DFT results

GeS (germanium monosulfide), neutral antisite S on the Ge sublattice in a sheet, 32-atom cell by HSE03 (remark: doubtful) → conduction band minimum below the vacuum level 3.3 eV
rocksalt zinc oxide (space group Fm-3m, #225), (110) face, 7.7 Å film by DFT (PBE) → work function Φ 5.0 eV; vs experiment: ZnO (P63mc): work function 4.3 eV (approximate, electron transport layer)
ordered Ga0.5Al0.5P (space group P3m1, #156), (11-20) face, 5.8 Å film by DFT-LDA → ionization potential (IP) 5.9 eV
L10 NiPd, (110) face, 5.8 Å film by DFT (PBE) → DOS within ~0.2 eV of E_F 1.685 states/eV per atom, DOS spin polarization near E_F -76.73 %, maximum spin magnetic moment on a single atom 0.904 μB
TaSTe (space group I-4m2, #119) by PET-OMAD-S (machine-learned potential) (remark: doubtful) → formation energy -0.7 eV atom⁻¹
α-zirconium nitride bromide by GLLB-SC (remark: doubtful) → electron effective mass m* 0.59 m₀
VMnB8 (space group P2/m, #10), (110) face, 9.8 Å film by DFT (PBE) (remark: doubtful) → DOS within ~0.2 eV of E_F 0.275 states/eV per atom
In2AlAs3 (space group I-4m2, #119), (100) face, 4.2 Å film by DFT (PBEsol) → surface energy per unit area 0.5 J m-2
HgMnO3 (space group Pm-3m, #221) by DFT (r2SCAN) → G_VRH 88.36 GPa, Hill-averaged Young's modulus 231.4 GPa, elastic constant C11 324.8 GPa, elastic constant C12 140.9 GPa, elastic constant C44 86.05 GPa, maximum spin magnetic moment on a single atom 2.422 μB
anti-CdI2-type dititanium oxide by MACE-MPA-0 (machine-learned potential) → volume 12 Å^3/atom
AlSe (aluminum monoselenide) (space group C2/m, #12), 2D slab, 1 layer by r²SCAN+D4 → conduction band minimum below the vacuum level 3.4 eV
Ag2PdP2O7 (space group C2/c), N substituting for O (site 2 of 4), 1 in 14 by DFT (PBE) (remark: doubtful) → substitution energy E_sub 4.0 eV
MgAg2SiTe4 (space group C2) by DFT (PBEsol) → volume 30 Å^3/atom
PbBr2 (lead bromide) (space group Cmce, #64), 2D slab, 4 layers by DFT (r2SCAN) → ionization potential (IP) 7.2 eV
Hf5Te4 (space group I4/m, #87), (001) face, 3.8 Å film by DFT (PBE) → surface energy per unit area 1.1 J m-2
BaTa2O6 (space group Pbam), (100) surface, 9.1 Å film by DFT (PBEsol) → ionization potential (IP) 5.9 eV
ordered Zr0.2Ti0.8N (space group Immm, #71), (001) face, 7.6 Å film by optB88-vdW → work function Φ 2.9 eV
CaGa2As2 (space group R-3m), (11-20) surface, 6.1 Å film by DFT (PBE) (remark: doubtful) → work function Φ 3.9 eV
In5P3Sb2 (space group Cm) by PW91 → computed energy gap between occupied and unoccupied states 0.064 eV
rocksalt hafnium nitride, Zr substitutional on Hf, 3.7% Zr by DFT (PBE) → unit-cell edge length a 4.550 Å, average distance from the dopant site to its 6 nearest neighbors 2.307 Å, ΔV/V (per-atom volumes) 0.102 %
Sn2CGe (space group P-4m2, #115), neutral Sn self-interstitial, 32-atom cell by DFT (PBE) → greatest distance moved by any host atom 1.691 Å
Ni2Al5 (space group I4/mmm, #139) by DFT-LDA → DOS within ~0.4 eV of E_F 0.344 states/eV per atom
ilmenite-type magnesium titanate, (11-20) face, 10.2 Å film by DFT (PBEsol) → ionization potential (IP) 6.7 eV
NaLiAl2Se4 (space group C2221, #20), (010) face, 9.6 Å film by DFT (PBEsol) → computed bandgap energy 1.1 eV
SiC3 (space group Imm2, #44) by PET-OMat-S (machine-learned potential) → volume 8 Å^3/atom
TiO (titanium monoxide), thin film exposing the (10-11) face, about 7 Å thick, with S for the outermost O by HSE03 → computed bandgap energy 0.0 eV
CsCl-type ScAg, (110) face, 14.4 Å film by DFT (PBEsol) → surface energy per unit area 1.3 J m-2
MoGeSi (space group Cmmm, #65) by optB88-vdW → DOS within ~0.2 eV of E_F 0.153 states/eV per atom
zincblende cadmium selenide, (110) face, 6.6 Å film by DFT (PBE) → ⟨d_NN⟩ 2.635 Å, film thickness measured between the outermost atomic centers 4.708 Å, min. internuclear distance 2.616 Å
ordered GaSe0.75S0.25 (space group P3m1, #156), neutral Se vacancy (site 1 of 3), 32-atom cell by HSE06@PBE → computed largest energy gap near the Fermi level 0.809 eV, computed energy gap between occupied and unoccupied states 0.809 eV
Hg2ZnTe3 (space group Imm2), (010) surface, 20.6 Å film by rSCAN → computed E_g^dir 0.650 eV
K2WO4 (potassium tungstate) (space group P-1, #2), Mo substitutional on W, 1 in 4 by DFT (r2SCAN) → unit-cell edge length a 6.082 Å, b-axis length 6.898 Å, length of lattice vector c 7.535 Å, average distance from the dopant site to its 4 nearest neighbors 1.774 Å, ΔV/V (per-atom volumes) -0.320 %